Calculated properties

Task: estimate the LC-ωPBE-D3(BJ)/SMD//B3LYP-D4 result for Si-N bond breaking in silicon nitride (modeled by the cluster Si(OH)3-NHSi(OH)3) by an aqueous F⁻/NH4⁺ etchant (3 further explicit waters, etchant at 1 mol/L, its parts already together, associative path) (remark: this method missed its lab check).
Answer: G(reactant complex) − G(separated reactants) at 25 °C 3.0 kJ mol⁻¹, G<sub>rel</sub> of the 1st TS (forming Si–F bond, 25 °C, zero at separated reactants) 38.3 kJ mol⁻¹, free-energy difference at 25 °C (first intermediate, an adduct, minus separated reactants) 24.3 kJ mol⁻¹, relative free energy of the second transition structure (H transfer) at 25 °C, with the sum of the isolated reactants set to zero 39.0 kJ mol⁻¹, Gibbs free energy of the second intermediate (adduct) relative to the separated reactants at 25 °C 5.4 kJ mol⁻¹ and Gibbs energy ΔG of the Si–N bond-breaking transition state TS3 at 25 °C referenced to infinitely separated reactants 26.7 kJ mol⁻¹

Q: What does r2SCAN give for InP (P63mc) (wurtzite structure, in shear on (10-10) along [-12-10], other stresses relaxed)?
A: The deformation energy (21% strain in shear) is 105.4 meV/atom, the deformation energy (24.5% strain in shear) is 136.8 meV/atom, the deformation energy (28% strain in shear) is 169.5 meV/atom, the deformation energy (31.5% strain in shear) is 202.2 meV/atom and the deformation energy (35% strain in shear) is 233.2 meV/atom.